Task: estimate the r2SCAN+rVV10 result for V2TeSe3 in Pm, monoclinic (remark: the magnetic order is undecided).
Answer: net magnetic moment μ 0.42 μB per atom